Calculated properties

Calculations on an O atom (bonded to 2 In, 1 Ga and 1 Zn; 3.15 Å from the defect) at an O vacancy (charge +2; the missing O was bonded to 1 In, 1 Ga and 2 Zn; nearest metals Zn at 1.7 Å, In at 2.3 Å, Ga at 2.5 Å, Zn at 3.1 Å and Zn at 3.3 Å) in amorphous multicomponent oxide with In, Ga and Zn cations in a mole ratio of 1:1:2 with DFT-r2SCAN (remark: not checked against measurements; a learned potential made the glass; includes a lasting rearrangement of the glass; without the cell's charged background, about 0.2 eV higher per unit of positive charge; with the core hole its sign may differ) yield an initial-state O 1s binding-energy shift (relative to its element's mean in the defect-free film) of -0.08 eV and an initial-state O 1s binding-energy shift (relative to the same atom without the defect) of 0.51 eV.
Calculations on an O atom (bonded to 2 In and 2 Zn; 3.20 Å from the defect) at an O vacancy (charge +2; the missing O was bonded to 2 In and 1 Zn; nearest metals In at 2.3 Å, Zn at 2.3 Å, In at 2.7 Å, Zn at 2.8 Å and Zn at 2.9 Å) in amorphous In-Zn oxide (In:Zn = 1:3) with DFT-r2SCAN (remark: not checked against measurements; a learned potential made the glass; without the cell's charged background, about 0.2 eV higher per unit of positive charge; with the core hole its sign may differ) yield an initial-state O 1s binding-energy shift (relative to its element's mean in the defect-free film) of 0.44 eV and an initial-state O 1s binding-energy shift (relative to the same atom without the defect) of 0.33 eV.
Calculations on an O atom (bonded to 4 In; 3.58 Å from the defect) at interstitial H (charge -1; as a hydroxyl; nearest metals In at 2.4 Å, In at 2.5 Å, In at 2.6 Å, In at 2.8 Å and In at 3.1 Å) in am-In2O3 with DFT-r2SCAN (remark: not checked against measurements; a learned potential made the glass; the structure isn't a minimum in HSE06; metals trap two of the electrons, and in HSE06 such forms are almost never as stable as charge +1; includes a lasting rearrangement of the glass; without the cell's charged background, about 0.2 eV higher per unit of positive charge; with the core hole its sign may differ) yield an initial-state O 1s binding-energy shift (relative to its element's mean in the defect-free film) of 0.51 eV and an initial-state O 1s binding-energy shift (relative to the same atom without the defect) of 0.30 eV.
Calculations on an O atom (bonded to 2 Ga and 1 Zn; 3.40 Å from the defect) at an O vacancy holding one H (charge -1; as H on metal; the missing O was bonded to 2 In, 1 Ga and 1 Zn; nearest metals Zn at 1.6 Å, Ga at 2.2 Å, In at 2.4 Å, Ga at 3.1 Å and In at 3.3 Å) in am-InGaZnO4 with DFT-r2SCAN (remark: not checked against measurements; a learned potential made the glass; metals trap two of the electrons, and in HSE06 such forms are almost never as stable as charge +1; without the cell's charged background, about 0.2 eV higher per unit of positive charge; with the core hole its sign may differ) yield an initial-state O 1s binding-energy shift (relative to its element's mean in the defect-free film) of 0.66 eV and an initial-state O 1s binding-energy shift (relative to the same atom without the defect) of 0.07 eV.
With DFT-r2SCAN, we obtain for an O atom (bonded to 3 In and 1 Zn; to 4 In without the defect; 3.69 Å from the defect) at interstitial H (charge -1; as a hydroxyl; nearest metals In at 2.7 Å, In at 2.8 Å, In at 2.9 Å, Ga at 2.9 Å and Zn at 3.1 Å) in amorphous multicomponent oxide with In, Ga and Zn cations in a mole ratio of 3:1:1 (remark: not checked against measurements; a learned potential made the glass; it may ionize in a larger cell; metals trap two of the electrons, and in HSE06 such forms are almost never as stable as charge +1; includes a lasting rearrangement of the glass; without the cell's charged background, about 0.2 eV higher per unit of positive charge; with the core hole its sign may differ) an initial-state O 1s binding-energy shift (relative to its element's mean in the defect-free film) of 0.23 eV and an initial-state O 1s binding-energy shift (relative to the same atom without the defect) of 0.20 eV.
Calculations on an O atom (bonded to 1 In and 2 Ga; 3.05 Å from the defect) at an O vacancy (charge 0; the missing O was bonded to 2 In and 2 Zn; nearest metals In at 1.7 Å, In at 2.2 Å, Zn at 2.2 Å, Zn at 2.6 Å and In at 3.4 Å) in amorphous multicomponent oxide with In, Ga and Zn cations in a mole ratio of 4:2:3 with DFT-r2SCAN (remark: not checked against measurements; a learned potential made the glass; with the core hole its sign may differ) yield an initial-state O 1s binding-energy shift (relative to its element's mean in the defect-free film) of 0.07 eV and an initial-state O 1s binding-energy shift (relative to the same atom without the defect) of -0.30 eV.
With DFT-r2SCAN, we obtain for an O atom (bonded to 2 Ga and 1 Zn; 3.10 Å from the defect) at an O vacancy (charge +2; the missing O was bonded to 1 In, 1 Ga and 2 Zn; nearest metals In at 2.4 Å, Zn at 2.5 Å, Zn at 2.8 Å, Ga at 3.0 Å and Ga at 3.3 Å) in amorphous In-Ga-Zn oxide (In:Ga:Zn = 1:3:2) (remark: not checked against measurements; a learned potential made the glass; without the cell's charged background, about 0.2 eV higher per unit of positive charge; with the core hole its sign may differ) an initial-state O 1s binding-energy shift (relative to its element's mean in the defect-free film) of 0.38 eV and an initial-state O 1s binding-energy shift (relative to the same atom without the defect) of -0.20 eV.
Calculations on an O atom (bonded to 1 In, 1 Ga and 1 Zn; 2.58 Å from the defect) at interstitial H (charge -1; as H on metal; nearest metals Ga at 1.5 Å, Ga at 2.7 Å, In at 2.8 Å, Ga at 3.0 Å and Ga at 3.0 Å) in amorphous multicomponent oxide with In, Ga and Zn cations in a mole ratio of 1:2:1 with DFT-r2SCAN (remark: not checked against measurements; a learned potential made the glass; usually not the lowest form at this charge; includes a lasting rearrangement of the glass; without the cell's charged background, about 0.2 eV higher per unit of positive charge; with the core hole its sign may differ) yield an initial-state O 1s binding-energy shift (relative to its element's mean in the defect-free film) of -0.07 eV and an initial-state O 1s binding-energy shift (relative to the same atom without the defect) of 0.05 eV.
Calculations on an O atom (bonded to 2 In and 1 Ga; 3.22 Å from the defect) at an O vacancy (charge +2; the missing O was bonded to 3 In and 1 Zn; nearest metals In at 2.3 Å, In at 2.7 Å, Zn at 2.7 Å, In at 2.8 Å and In at 3.4 Å) in amorphous In-Ga-Zn oxide (In:Ga:Zn = 5:1:3) with DFT-r2SCAN (remark: not checked against measurements; a learned potential made the glass; includes a lasting rearrangement of the glass; without the cell's charged background, about 0.2 eV higher per unit of positive charge; with the core hole its sign may differ) yield an initial-state O 1s binding-energy shift (relative to its element's mean in the defect-free film) of 0.03 eV and an initial-state O 1s binding-energy shift (relative to the same atom without the defect) of 0.15 eV.
With DFT-r2SCAN, we obtain for an O atom (bonded to 2 In and 1 Ga; 3.29 Å from the defect) at an O vacancy (charge 0; the missing O was bonded to 3 In; nearest metals In at 1.8 Å, In at 2.0 Å, In at 2.0 Å, Ga at 3.2 Å and In at 3.6 Å) in amorphous In-Ga mixed oxide with a molar In-to-Ga ratio of 1:1 (remark: not checked against measurements; a learned potential made the glass; with the core hole its sign may differ) an initial-state O 1s binding-energy shift (relative to its element's mean in the defect-free film) of -0.38 eV and an initial-state O 1s binding-energy shift (relative to the same atom without the defect) of 0.04 eV.
With DFT-r2SCAN, we obtain for an O atom (bonded to 1 Ga and 3 Zn; to 1 Ga and 2 Zn without the defect; 3.38 Å from the defect) at an O vacancy (charge 0; the missing O was bonded to 1 Ga and 3 Zn; nearest metals Ga at 1.6 Å, Zn at 1.8 Å, Zn at 2.5 Å, Zn at 2.7 Å and Ga at 3.6 Å) in amorphous Ga-Zn mixed oxide with a molar Ga-to-Zn ratio of 1:1 (remark: not checked against measurements; a learned potential made the glass; with the core hole its sign may differ) an initial-state O 1s binding-energy shift (relative to its element's mean in the defect-free film) of 0.38 eV and an initial-state O 1s binding-energy shift (relative to the same atom without the defect) of 0.28 eV.
Calculations on an O atom (bonded to 2 Ga and 1 Zn; 3.68 Å from the defect) at an O vacancy (charge +2; the missing O was bonded to 3 Ga; nearest metals Ga at 2.2 Å, Ga at 2.2 Å, Ga at 2.8 Å, Ga at 3.3 Å and Zn at 3.4 Å) in amorphous Ga-Zn oxide (Ga:Zn = 2:1) with DFT-r2SCAN (remark: not checked against measurements; a learned potential made the glass; includes a lasting rearrangement of the glass; without the cell's charged background, about 0.2 eV higher per unit of positive charge; with the core hole its sign may differ) yield an initial-state O 1s binding-energy shift (relative to its element's mean in the defect-free film) of 0.12 eV and an initial-state O 1s binding-energy shift (relative to the same atom without the defect) of 0.01 eV.
Calculations on an O atom (bonded to 3 In and 1 Zn; 3.07 Å from the defect) (the highest in shift of 3 such) at interstitial H (charge -1; as a hydroxyl; nearest metals Zn at 2.3 Å, Zn at 2.5 Å, In at 2.6 Å, In at 2.6 Å and In at 2.9 Å) in amorphous multicomponent oxide with In, Ga and Zn cations in a mole ratio of 3:1:2 with DFT-r2SCAN (remark: not checked against measurements; a learned potential made the glass; it may ionize in a larger cell; metals trap two of the electrons, and in HSE06 such forms are almost never as stable as charge +1; without the cell's charged background, about 0.2 eV higher per unit of positive charge; with the core hole its sign may differ) yield an initial-state O 1s binding-energy shift (relative to its element's mean in the defect-free film) of 0.16 eV and an initial-state O 1s binding-energy shift (relative to the same atom without the defect) of 0.09 eV.
With DFT-r2SCAN, we obtain for an O atom (bonded to 4 In; 3.91 Å from the defect) at interstitial H (charge +1; as a hydroxyl; nearest metals In at 2.4 Å, Ga at 2.6 Å, In at 2.7 Å, In at 2.9 Å and Ga at 3.2 Å) in amorphous In-Ga mixed oxide with a molar In-to-Ga ratio of 3:1 (remark: not checked against measurements; a learned potential made the glass; without the cell's charged background, about 0.2 eV higher per unit of positive charge; with the core hole its sign may differ) an initial-state O 1s binding-energy shift (relative to its element's mean in the defect-free film) of 0.64 eV and an initial-state O 1s binding-energy shift (relative to the same atom without the defect) of 0.29 eV.
With DFT-r2SCAN, we obtain for an O atom (neighbours Ga at 1.91 Å (which has 4 O), In at 2.11 Å (5 O), In at 2.17 Å (6 O), Ga at 2.19 Å (5 O)) in amorphous In-Ga mixed oxide with a molar In-to-Ga ratio of 2:1 (non-defective cell, melt-quench realization 1) (remark: not checked against measurements; a learned potential made the glass) an initial-state O 1s binding-energy shift (relative to its element's mean in the defect-free film) of 0.21 eV.
With DFT-r2SCAN, we obtain for an O atom (bonded to 3 In; 2.86 Å from the defect) at an O vacancy holding one H (charge +1; as H on metal; the missing O was bonded to 3 In; nearest metals In at 2.1 Å, In at 2.2 Å, In at 2.3 Å, In at 3.5 Å and In at 3.8 Å) in amorphous multicomponent oxide with In, Ga and Zn cations in a mole ratio of 10:1:1 (remark: not checked against measurements; a learned potential made the glass; without the cell's charged background, about 0.2 eV higher per unit of positive charge; with the core hole its sign may differ) an initial-state O 1s binding-energy shift (relative to its element's mean in the defect-free film) of -0.46 eV and an initial-state O 1s binding-energy shift (relative to the same atom without the defect) of 0.39 eV.